Ba3Mg2As4 in C2/m / r2SCAN / mean distance from Ba to its 6 nearest neighbours: 3.410 Å